crystal  symmetry  case  method  remark  result
orthorhombic NiPtV  Imm2, no. 44  (010) slab, 7.3 Å slab  DFT-PBE  -  density of states within about 0.2 eV of the Fermi level 1.325 states/eV per atom
Nb2C  P-3m1  -  revPBE  -  density of states within about 0.2 eV of the Fermi level 0.455 states/eV per atom; mean Fermi velocity 3.006 10⁵ m/s
Hf2CN  R-3m  -  DFT-r2SCAN  -  density of states within about 0.2 eV of the Fermi level 0.217 states/eV per atom
TaNbAsP  Imm2  (010) surface, 3.4 Å film  DFT-PBEsol  doubtful  density of states within about 0.2 eV of the Fermi level 0.650 states/eV per atom
PtGe2  Pnnm  (010) surface, 15.7 Å film  DFT-PBEsol  -  density of states within about 0.2 eV of the Fermi level 0.454 states/eV per atom
NbRu2Ti  -  (110) surface slab, ca. 9 Å thick, outermost ruthenium exchanged for cobalt  DFT-r2SCAN  doubtful  density of states within about 0.2 eV of the Fermi level 0.785 states/eV per atom
dhcp Cu  -  (0001) slab, 10.3 Å slab  DFT-PBEsol  -  density of states within about 0.2 eV of the Fermi level 0.328 states/eV per atom
monoclinic PdPt  C2/m, no. 12  (100) slab, 9.1 Å slab  DFT-PBEsol  -  density of states within about 0.2 eV of the Fermi level 2.167 states/eV per atom
trigonal Co2NiSi6  P-3m1, no. 164  -  DFT-r2SCAN  -  density of states within about 0.2 eV of the Fermi level 0.213 states/eV per atom
monoclinic MoReS2Se2  Cm, no. 8  2D sheet, 2L  rev-vdW-DF2  -  density of states within about 0.2 eV of the Fermi level 0.465 states/eV per atom
orthorhombic B2CrW  Amm2, no. 38  (010) slab, 9.1 Å slab  rVV10  doubtful  density of states within about 0.2 eV of the Fermi level 0.627 states/eV per atom
MnP-type PW  -  (001) slab, 6.3 Å slab  DFT-PBEsol  -  density of states within about 0.2 eV of the Fermi level 0.834 states/eV per atom